{"compound": "W", "space_group": "Im-3m", "system": "relaxed [111] tensile loading at a fixed hydrostatic pressure of 4 GPa, with the pressurized crystal as the stress and strain reference", "method": "r²SCAN", "lowest phonon frequency at 22.5% tensile strain (small-supercell wavevectors, translational modes excluded, negative if imaginary) [THz]": 2.32}